First-principles data

Q: What does r²SCAN+U give for Bi1 Ni3 O6 (space group R3)?
A: The maximum on-site magnetic moment is 1.71 μ_B, the saturation magnetisation μ_0M_s is 0.11 T, the spin polarization ratio at the Fermi energy (absolute value) is 100 % and the energy gain of the FM state over the most stable alternative spin configuration is -7 meV per magnetic atom.